First-principles data

| Compound | Symmetry | Functional | Vibrational free energy (50 K) [meV/atom] | Vibrational free energy (100 K) [meV/atom] | Vibrational free energy (200 K) [meV/atom] | Vibrational free energy (298 K) [meV/atom] | Vibrational free energy (600 K) [meV/atom] | Vibrational free energy (1000 K) [meV/atom] |
|---|---|---|---|---|---|---|---|---|
| bcc barium | - | r²SCAN | 5 | -9 | -56 | -114 | -338 | -695 |
| ZnMnGa<sub>4</sub>S<sub>8</sub> | P-4 | r²SCAN | 42 | 39 | 24 | -1 | -118 | -331 |
| Fe<sub>3</sub>(BO<sub>3</sub>)F<sub>3</sub> | P6<sub>3</sub>/m | r²SCAN+U | 71 | 70 | 60 | 44 | -44 | -213 |
| Ti<sub>2</sub>CN | R-3m | r²SCAN | 79 | 78 | 73 | 63 | -4 | -147 |
| Tl<sub>3</sub>V<sub>5</sub>O<sub>14</sub> | P31m | r²SCAN | 65 | 61 | 45 | 22 | -86 | -283 |
| Ba<sub>2</sub>ZnPN | P2<sub>1</sub>/m | r²SCAN+rVV10 | 33 | 28 | 7 | -24 | -163 | -405 |
| La4O4S3 | Amm2 | r²SCAN | 44 | 41 | 27 | 3 | -110 | -318 |
| CuV(PO4)2 | P21/m | r²SCAN | 92 | 91 | 84 | 71 | 1 | -143 |
| KTlCl<sub>4</sub> | I4<sub>1</sub>/a | r²SCAN+rVV10 | 23 | 15 | -13 | -53 | -217 | -495 |
| RuSi<sub>4</sub>P<sub>4</sub> | P1 | r²SCAN | 61 | 60 | 53 | 38 | -46 | -214 |
| Mg<sub>2</sub>NiNb<sub>2</sub>O<sub>8</sub> | C2/c | r²SCAN+U | 72 | 71 | 64 | 50 | -27 | -185 |
| Li3PS4 | Pmn21 | r²SCAN | 54 | 51 | 40 | 20 | -81 | -271 |
| ZnNiP<sub>2</sub>O<sub>7</sub> | P-1 | r²SCAN+U | 91 | 90 | 83 | 70 | -2 | -150 |
| CaMgCoF<sub>6</sub> | P-31c | r²SCAN+U | 52 | 50 | 40 | 21 | -77 | -264 |
| Sr4Zr4O11 | P1 | r²SCAN | 53 | 50 | 38 | 17 | -86 | -280 |
| CsPd<sub>2</sub>F<sub>5</sub> | Imma | r²SCAN | 41 | 37 | 18 | -10 | -136 | -362 |
| Sr<sub>3</sub>ScIrO<sub>6</sub> | R-3c | r²SCAN | 56 | 54 | 44 | 25 | -71 | -255 |
| Gd<sub>3</sub>CuSiS<sub>7</sub> | P6<sub>3</sub> | r²SCAN | 40 | 37 | 21 | -5 | -126 | -344 |
| Li<sub>2</sub>CoSnS<sub>4</sub> | Pc | r²SCAN | 44 | 41 | 27 | 4 | -109 | -316 |
| Ta3Ge | P42/n | r²SCAN | 29 | 25 | 5 | -26 | -165 | -408 |
| LiErSe<sub>2</sub> | R-3m | r²SCAN | 25 | 21 | -1 | -35 | -181 | -434 |
| MgRuO4 | P21/c | r²SCAN | 72 | 71 | 65 | 51 | -25 | -181 |
| cesium hexafluoroaurate (CsAuF<sub>6</sub>) | R-3 | r²SCAN | 48 | 42 | 22 | -7 | -135 | -361 |
| Pr<sub>3</sub>Sb<sub>5</sub>O<sub>12</sub> | I-43m | r²SCAN | 55 | 52 | 39 | 18 | -86 | -280 |